## Ca5 F22 Zr3 (space group P2_12_12)
r2SCAN results
max. phonon frequency: 604 cm-1
highest long-wavelength LO phonon frequency ωLO: 604 cm-1
average phonon frequency: 280 cm-1
Debye temperature θD from the average phonon frequency: 537 K
width of the widest forbidden frequency range between phonon bands: 0 cm-1
phonon zero-point energy EZP: 52.1 meV/atom